Computed values

r2SCAN+rVV10 gives LiCdInSe3 in Cm a distance to the next valence band of 0.06 eV. r2SCAN+rVV10 gives C14H15ClO2S in P-1 a distance to the next valence band of 0.07 eV. r2SCAN+rVV10 predicts that tetragonal CeCs2Br2Cl4 in I4/mmm, #139 has a distance to the next valence band of 0.00 eV. r²SCAN gives trigonal ZnS in P3m1, #156 a distance to the next valence band of 0.00 eV.